Compound  Symmetry  Case  Method  Remark  Result
trigonal CaMg2As2  No. 164  O replacing As (O_As), at the allowed chemical potentials that minimize its formation energy  r²SCAN with HSE06 band edges  -  E_form at the VBM (q = +1) 0.74 eV; E_form at the VBM (q = 0) 2.18 eV; E_form at the VBM (q = -1) 4.08 eV
Mg2SnS4  Pnma  Sn vacancy, in the growth that favours it most  r²SCAN with HSE06 band edges  further charges may be stable  E_form at the VBM (q = +2) -0.66 eV; E_form at the VBM (q = +1) 1.19 eV; E_form at the VBM (q = 0) 2.64 eV; E_form at the VBM (q = -1) 5.18 eV; E_form at the VBM (q = -2) 7.18 eV; E_form at the VBM (q = -3) 9.64 eV
monoclinic Ta3SBr7  No. 8  Se replacing Br (Se_Br), Wyckoff 4b, (x, y, z) = (0.18, 0.25, 0.27)  r²SCAN+rVV10 with HSE06 band edges  -  E_ZPL (hole capture, initial charge -1) 0.93 eV; relaxation energy E_rel (hole capture, initial charge -1) 0.20 eV; ⟨ħω⟩ (h⁺ capture, initial q = -1) 26 meV; S (Huang–Rhys, lower bound) for h⁺ capture at q = -1 7.7; classical hole capture barrier from the configuration coordinate diagram (initial charge -1) 0.68 eV; luminescence peak if a centre of charge -1 captures a hole radiatively 0.73 eV
monoclinic platinum(IV) pyrophosphate  No. 14  (010)-oriented surface, top layer a half-occupied layer of Pt, then O, from the bulk band edges  HSE06  -  IP 8.54 eV
SnSe2  R-3m  -  HSE06  -  calculated band gap of the monolayer 1.47 eV
BaSr2O3  P-3m1  interstitial H  r²SCAN with HSE06 band edges  further charges may be stable  charge-state transition level (+/-) referenced to the VBM 3.15 eV; charge-state transition level (+/-) under the CBM 1.01 eV
chalcopyrite-type zinc germanium diphosphide  -  (110)-oriented surface, top layer ZnGeP2, then ZnGeP2, from the bulk band edges  HSE06  -  IP 5.68 eV
tungstenite (tungsten(IV) sulfide)  No. 194  Ta–vacancy defect pair (Ta_W–V_S)  HSE06  -  binding energy (positive if bound) for Fermi energy at the valence band edge 0.07 eV; binding energy (positive if bound) for Fermi energy at mid-gap 0.07 eV; binding energy (positive if bound) for Fermi energy at the conduction band edge -0.34 eV; binding energy (positive if bound) for neutral defects 0.07 eV
delta-AuSn  No. 194  dilute solid solution of tellurium  r2SCAN  it replaces Sn  solution energy E_sol at solute saturation 0.46 eV; volume difference relative to the pure host 5.2 Å³ per solute atom
BaCa2Se3  P-3m1  (10-11) surface, ending in half a plane of Ba over Se, from the bulk band edges  HSE06  -  electron affinity (EA) 1.80 eV
triclinic Sb2S6O21  No. 2  H at an interstitial site (H_i)  r²SCAN+rVV10 with HSE06 band edges  -  charge-state transition level (+/-) referenced to the VBM 2.79 eV; charge-state transition level (+/-) under the CBM 3.19 eV
Nb2GeSiSb2  P-4m2  (100) surface, ending in half a plane of NbGeSb over NbSiSb  r2SCAN  -  displacement of surface niobium atoms away from the middle of the slab -0.24 angstrom; displacement of surface germanium atoms away from the middle of the slab -0.09 angstrom; displacement of surface antimony atoms away from the middle of the slab 0.04 angstrom